Simulation summary

## reaction Zr(CH3CH(CH2)CH3)I3* + H* → ZrI3* + CH3CH(CH3)CH3* on Al-terminated D023-ZrAl3(110)
harmonic transition-state theory on optB88-vdW//rev-vdW-DF2 results
remark: the same calculation in rev-vdW-DF2 missed its lab check on barriers
lg(k<sub>f</sub>/s⁻¹) at 200 °C, site-normalised, unit coverages: 5.7
lg(k<sub>f</sub>/s⁻¹) at 300 °C, site-normalised, unit coverages: 7.1
lg(k<sub>f</sub>/s⁻¹) at 400 °C, site-normalised, unit coverages: 8.0
log10 of the backward rate constant in site⁻¹ s⁻¹ at 300 °C and unit coverages: 5.6

## a-Al<sub>2</sub>O<sub>3</sub> with Pt(111) top and bottom electrodes, O atom (bonded to 5 Al at 1.97 to 2.13 Å; 4.7 Å into the amorphous Al2O3 from the electrode's outer plane) in a stack
LAK ΔSCF on r2SCAN geometries results
remark: atoms' shifts narrowly missed their lab check; one small model of the interface; the oxide's binding energies are probably too high
Fermi-level-referenced O 1s binding energy (calibrated with one measured line): 530.84 eV